niobium monophosphide (NbP) in P6̄m2, hexagonal, (112̄0) surface, 4.9 Å thick by DFT-r2SCAN -> average nearest-neighbor distance 2.500 Å, slab thickness between the outermost nuclei 3.619 Å, shortest interatomic distance d_min 2.481 Å
Al₄Pt in I4/m, tetragonal, (110) surface, 8.8 Å thick by DFT-PBEsol -> average nearest-neighbor distance 2.553 Å, slab thickness between the outermost nuclei 8.122 Å, shortest interatomic distance d_min 2.528 Å
W2MoSi6 in I4/mmm, (110) surface, 6.8 Å film by DFT-PBEsol -> average nearest-neighbor distance 2.538 Å, slab thickness between the outermost nuclei 4.623 Å, shortest interatomic distance d_min 2.503 Å
CdZnCl4 in C2/m, sheet, 1 layer by PBE+D3(BJ) -> average nearest-neighbor distance 2.514 Å, geometric thickness (center to center of the outermost atoms) 3.014 Å, cell parameter a 3.686 Å, lattice constant b 12.81 Å
Br₆GeMg in R3, rhombohedral, freestanding sheet, 2 layers thick by PBE+D3(BJ) -> average nearest-neighbor distance 2.534 Å, geometric thickness (center to center of the outermost atoms) 9.159 Å, average spacing between neighboring layers 6.200 Å
cadmium(II) selenide (CdSe), film, in (101̄0) orientation,, t ≈ 15 Å, outermost Se atoms replaced with Te by DFT-PBEsol -> average nearest-neighbor distance 2.640 Å, geometric thickness (center to center of the outermost atoms) 13.55 Å, dNN between a substituted site and the rest of the film 2.689 Å
Ag₃Sn, film, in (100) orientation,, t ≈ 7 Å, outermost Ag atoms replaced with Au by DFT-PBEsol -> average nearest-neighbor distance 2.890 Å, geometric thickness (center to center of the outermost atoms) 5.160 Å, dNN between a substituted site and the rest of the film 2.895 Å
HfSnO4 in P21/c, (010) surface, 7.2 Å film by DFT-PBEsol -> average nearest-neighbor distance 2.003 Å, slab thickness between the outermost nuclei 6.807 Å, shortest interatomic distance d_min 1.968 Å
carbon (C) in R3̄m, rhombohedral, freestanding sheet, 3 layers thick by rVV10 -> average nearest-neighbor distance 1.426 Å, geometric thickness (center to center of the outermost atoms) 6.986 Å, average spacing between neighboring layers 3.493 Å
Ag₃Au in P6₃/mmc, hexagonal, (0001) surface, 7.1 Å thick by DFT-PBEsol -> average nearest-neighbor distance 2.857 Å, slab thickness between the outermost nuclei 4.686 Å, shortest interatomic distance d_min 2.848 Å
MgZnSe2 in P3m1, (11-20) surface, 8.3 Å film by DFT-PBE -> average nearest-neighbor distance 2.463 Å, slab thickness between the outermost nuclei 6.728 Å, shortest interatomic distance d_min 2.395 Å
rocksalt titanium monocarbide in Fm3̄m, cubic, (110) surface, 4.6 Å thick by DFT-PBE -> average nearest-neighbor distance 2.128 Å, slab thickness between the outermost nuclei 3.070 Å, shortest interatomic distance d_min 2.088 Å
AsIn₂P in R3m, rhombohedral, (112̄0) surface, 10.6 Å thick by DFT-r2SCAN -> average nearest-neighbor distance 2.571 Å, slab thickness between the outermost nuclei 9.180 Å, shortest interatomic distance d_min 2.508 Å
B1 lead(II) selenide, (110) surface, 6.6 Å thick by DFT-PBE -> average nearest-neighbor distance 3.020 Å, slab thickness between the outermost nuclei 4.197 Å, shortest interatomic distance d_min 3.002 Å
L12-ordered NiPt₃, (111) surface, 4.5 Å thick by DFT-PBE (remark: not the ground state) -> average nearest-neighbor distance 2.664 Å, slab thickness between the outermost nuclei 2.266 Å, shortest interatomic distance d_min 2.664 Å
Mo₂NbW in Cmm2, orthorhombic, (010) surface, 9.1 Å thick by DFT-PBE -> average nearest-neighbor distance 2.704 Å, slab thickness between the outermost nuclei 6.859 Å, shortest interatomic distance d_min 2.657 Å
ilmenite sodium bismuthate(V), (112̄0) surface, 11.2 Å thick by DFT-r2SCAN -> average nearest-neighbor distance 2.117 Å, slab thickness between the outermost nuclei 10.65 Å, shortest interatomic distance d_min 1.957 Å
C₃Ta₂Ti in Immm, orthorhombic, (001) surface, 4.7 Å thick by DFT-PBE -> average nearest-neighbor distance 2.170 Å, slab thickness between the outermost nuclei 3.169 Å, shortest interatomic distance d_min 2.118 Å
AsNbPTa in Imm2, orthorhombic, (100) surface, 10.2 Å thick by DFT-PBE -> average nearest-neighbor distance 2.507 Å, slab thickness between the outermost nuclei 8.835 Å, shortest interatomic distance d_min 2.375 Å
ZrSe3 in P21/m, sheet, 2 layers by r²SCAN+D3(BJ) -> average nearest-neighbor distance 2.539 Å, geometric thickness (center to center of the outermost atoms) 15.62 Å, average spacing between neighboring layers 9.413 Å
CGeSi₂ in P3m1, trigonal, (112̄0) surface, 5.2 Å thick by DFT-PBE -> average nearest-neighbor distance 2.050 Å, slab thickness between the outermost nuclei 4.702 Å, shortest interatomic distance d_min 1.690 Å
rocksalt zinc(II) oxide in Fm3̄m, cubic, (110) surface, 7.7 Å thick by DFT-PBE -> average nearest-neighbor distance 2.082 Å, slab thickness between the outermost nuclei 5.985 Å, shortest interatomic distance d_min 2.059 Å
CoNi₂Si₂Ti in Pmc2₁, orthorhombic, (010) surface, 20.5 Å thick by DFT (LDA) -> average nearest-neighbor distance 2.276 Å, slab thickness between the outermost nuclei 19.19 Å, shortest interatomic distance d_min 2.138 Å
NbRu₂Ta in P4/mmm, tetragonal, (110) surface, 8.7 Å thick by DFT-PBE -> average nearest-neighbor distance 2.651 Å, slab thickness between the outermost nuclei 6.713 Å, shortest interatomic distance d_min 2.573 Å
NiNb2S5 in Cmcm, sheet, 2 layers by PBE+D3(BJ) -> average nearest-neighbor distance 2.336 Å, geometric thickness (center to center of the outermost atoms) 10.02 Å, average spacing between neighboring layers 5.981 Å
CuGaBr4 in P2/m, sheet, 1 layer by PBE+D3(BJ) -> average nearest-neighbor distance 2.564 Å, geometric thickness (center to center of the outermost atoms) 3.043 Å, cell parameter a 3.758 Å, lattice constant b 6.493 Å
Pd₂Si₂Th in I4/mmm, tetragonal, (100) surface, 10.4 Å thick by DFT-r2SCAN -> average nearest-neighbor distance 2.556 Å, slab thickness between the outermost nuclei 8.632 Å, shortest interatomic distance d_min 2.345 Å
Br₂CuLi in Pmn2₁, orthorhombic, (100) surface, 8.0 Å thick by DFT-PBEsol -> average nearest-neighbor distance 2.389 Å, slab thickness between the outermost nuclei 6.481 Å, shortest interatomic distance d_min 2.320 Å
GeSiW in I4mm, tetragonal, (100) surface, 9.8 Å thick by DFT-r2SCAN -> average nearest-neighbor distance 2.591 Å, slab thickness between the outermost nuclei 8.349 Å, shortest interatomic distance d_min 2.517 Å
CoCuGa₃ in P3m1, trigonal, (112̄0) surface, 4.1 Å thick by DFT-PBE -> average nearest-neighbor distance 2.456 Å, slab thickness between the outermost nuclei 2.490 Å, shortest interatomic distance d_min 2.421 Å
GeMg₄Si in R3̄m, rhombohedral, (112̄0) surface, 11.2 Å thick by DFT-PBEsol -> average nearest-neighbor distance 2.708 Å, slab thickness between the outermost nuclei 9.191 Å, shortest interatomic distance d_min 2.665 Å
AgAl in R3̄m, rhombohedral, (112̄0) surface, 4.4 Å thick by DFT-PBE -> average nearest-neighbor distance 2.803 Å, slab thickness between the outermost nuclei 2.996 Å, shortest interatomic distance d_min 2.796 Å